{"compound": "ordered Mg0.5Cd0.5S", "space_group": "P3m1", "system": "on the lattice of MgZnS2", "method": "LDA", "harmonic mean of the directional hole effective masses [m0]": 0.508}
{"compound": "tin(II) sulfide", "space_group": "P-6m2", "method": "LDA (VWN)", "electronic density of states near the Fermi level (within about 0.2 eV) [states/eV per atom]": 0.270, "mean Fermi velocity ⟨vF⟩ [10⁵ m/s]": 6.955}
{"compound": "cadmium telluride", "space_group": "P-3m1", "method": "LDA", "harmonic mean of the directional hole effective masses [m0]": 0.211, "Voigt–Reuss–Hill shear modulus [GPa]": 13.55, "polycrystalline Young's modulus (Hill) [GPa]": 35.91, "elastic tensor component C11 [GPa]": 62.76, "elastic tensor component C12 [GPa]": 30.40, "observed": "CdTe (F-43m): shear modulus 14.2 GPa, Young's modulus 35.9 GPa (ceramic, 298 K, hot pressed); CdTe (zincblende, F-43m): hole mass 0.66 m_e"}
{"compound": "Ni4PtFe3", "space_group": "Pmmm", "system": "+1% uniaxial strain along [100]", "method": "PBEsol", "unit-cell edge length a [angstrom]": 2.580, "lattice constant b [angstrom]": 5.037, "length of lattice vector c [angstrom]": 7.065, "crystal density [g cm⁻³]": 10.80, "mean nearest-neighbour (NN) spacing [angstrom]": 2.485, "shortest Ni nearest-neighbour distance [angstrom]": 2.471}
{"compound": "Zr2Ti2CN3", "space_group": "R-3m", "method": "PBEsol", "electronic density of states near the Fermi level (within about 0.2 eV) [states/eV per atom]": 0.335}
{"compound": "trirutile-type lithium hexafluorotitanate", "system": "+2.4% biaxial strain in the (100) plane", "method": "TASK", "remark": "doubtful: the cell may not be fully relaxed", "calculated minimum direct energy gap [eV]": 5.641}
{"compound": "TiCu2Al", "space_group": "Fm-3m", "method": "LDA", "calculated electronic band gap [eV]": 0.00}
{"compound": "Co2Pu", "space_group": "Fd-3m", "method": "r2SCAN", "total magnetic moment per atom [μ_B/atom]": 2.11}
{"compound": "CuRh4Mo", "space_group": "I422", "method": "HSE06", "remark": "doubtful: it includes the strain energy of another functional's geometry", "E_f [eV per atom]": 0.16}
{"compound": "W2ZrC2", "space_group": "Immm", "method": "PBEsol", "E_f [eV per atom]": -0.36}
{"compound": "CdLaCsSe3", "space_group": "Cmcm", "method": "r2SCAN", "V/N [A^3/atom]": 34.6}
{"compound": "V2Nb2Si3", "space_group": "C2/m", "method": "optB88-vdW", "remark": "doubtful: it includes the strain energy of another functional's geometry", "E_f [eV per atom]": -0.27}
{"compound": "Co4NiGe2", "space_group": "R-3m", "method": "PBEsol", "total magnetic moment per atom [μ_B/atom]": 0.28}
{"compound": "MAX-phase GaTi2N", "system": "-0.8% uniaxial strain along [1-100]", "method": "PBEsol", "V/N [A^3/atom]": 12.6}
{"compound": "HgNa", "space_group": "R-3m", "system": "at 4 GPa", "method": "r2SCAN", "electronic density of states near the Fermi level (within about 0.4 eV) [states/eV per atom]": 0.360, "H − H(Pmma) [meV/atom]": 130.5}
{"compound": "C8H7Cl4N2O2", "space_group": "P2_1/m", "method": "rVV10", "frequency of the lowest Γ-point optical mode (negative values denote imaginary frequencies) [cm-1]": 26.91}